- pristine Co(0001), B atom (in BCl2; bonded to 2 Cl, and to 3 Co of the surface) of the adsorbed product of the step BCl3 → BCl2* + Cl*, adsorbate coverage of 1.19 per nm²: r2SCAN on r2SCAN+rVV10 geometries (remark: the product may have lower forms) Bader charge on B in the ground state 0.94 e, final-state partial charge on B from Bader analysis, including the charge of the core hole -0.18 e, core-hole-induced increase in the adsorbate's Bader electron count (overestimates CT) 1.30
- Ti2N (space group #136), V_Ti–B complex, B adjacent to 1 N: r²SCAN Bader charge on B -0.36 e, B Bader volume 11.7 Å³
- clean (001)-oriented monoclinic HfO2 surface, B atom (bonded to 3 F, and to O of the surface) of intact adsorbed BF3, adsorbate coverage of 0.95 per nm²: r2SCAN on r2SCAN+rVV10 geometries (remark: the surface is metastable, as it has a lower form; partly dissociated, with a bond stretched by over 18%; at best metastable, as a reacted form is lower; a bond of the surface opens) Bader charge on B in the ground state 2.45 e, final-state partial charge on B from Bader analysis, including the charge of the core hole 2.29 e, core-hole-induced increase in the adsorbate's Bader electron count (overestimates CT) 0.51